Computed values

Task: estimate the DFT-r2SCAN result for CaIrZnGa (Cmc21).
Answer: magnitude of e²qQ/h at the Zn site 14.0 MHz, highest NQR transition frequency for Zn 4.12 MHz, electric field gradient Vzz at Ga 7.11 ×10²¹ V/m², EFG asymmetry parameter η at the Ga site 0.20, magnitude of e²qQ/h at the Ga site 29.4 MHz and highest NQR transition frequency for Ga 14.8 MHz

Q: What does DFT-r2SCAN give for Li6NICl2 (C2/m)?
A: The electron effective mass me* at 6° from c is 0.41 mₑ, the effective mass of conduction electrons along a direction inclined 6° to the reciprocal lattice vector a* is 0.44 mₑ and the electron effective mass along b is 0.50 mₑ.

Q: What does DFT-r2SCAN give for WMo2Fe (Cmm2, orthorhombic)?
A: The electric field gradient Vzz at W is 6.53 ×10²¹ V/m², the EFG asymmetry parameter η at the W site is 0.06, the electric field gradient Vzz at Fe is -2.12 ×10²¹ V/m² and the EFG asymmetry parameter η at the Fe site is 0.39.

Q: What does DFT-r2SCAN give for ZrZnGe (I4/mmm, tetragonal)?
A: The magnitude of e²qQ/h at the Zn site is 7.83 MHz, the highest NQR transition frequency for Zn is 2.34 MHz, the electric field gradient Vzz at Ge is 4.20 ×10²¹ V/m², the EFG asymmetry parameter η at the Ge site is 0.00, the magnitude of e²qQ/h at the Ge site is 19.9 MHz and the highest NQR transition frequency for Ge is 3.32 MHz.

Q: What does r²SCAN+rVV10 give for K2NaInBr6 (P2_1/c, monoclinic)?
A: The mh at 12° to [001] is 4.0 mₑ, the hole effective mass mh* at 12° from the (100) normal is 16 mₑ and the hole eff. mass (b direction) is 17 mₑ.

Q: What does DFT-r2SCAN give for Y2TeO6 (P212121)?
A: The Bader volume averaged over Y sites is 12.6 Å³, the Bader volume averaged over Te sites is 8.4 Å³ and the Bader volume averaged over O sites is 14.2 Å³.

Task: estimate the DFT-r2SCAN result for Ca8B3N8 (C2/m, monoclinic).
Answer: plasma frequency ωp 0.78 eV, √⟨v_F²⟩ 1.90 ×10⁵ m/s, interconnect figure of merit ρλ 219 ×10⁻¹⁶ Ω m², ωp,min 0.68 eV, largest principal plasma frequency 0.88 eV and ρ0λ along the best axis 143 ×10⁻¹⁶ Ω m²

Q: What does r²SCAN+rVV10 give for RbBeTiSe3 (P2_1/m, monoclinic)?
A: The g(EF) is 0.17 per eV per atom.